Computed values

Compound  Method  Remark  Length of the breaking Mo-O bond in the transition state [Å]  Transition-state imaginary-mode wavenumber with immobile slab atoms, sign dropped [cm⁻¹]  net atomic Bader charges summed over the adsorbate in the transition state [e]  ZPE correction to the forward barrier [eV]
elementary step MoOF₄* + * → MoF₄* + O* on Mo(110)  rev-vdW-DF2  the barrier may be too low, as DFT didn't follow the whole path; it probably has a faster way to split  2.60  48  -2.12  -0.01
the reaction MoO(OH)Br2* → MoOBr2* + OH* on Si-terminated hexagonal MoSi2(10-11)  rev-vdW-DF2  -  2.95  42  -2.09  -0.02
surface reaction MoOCl(ads) → MoCl(ads) + O(ads) on the Mo/N-terminated (001) plane of β-Mo₂N  rev-vdW-DF2  -  2.82  60  -1.08  -0.03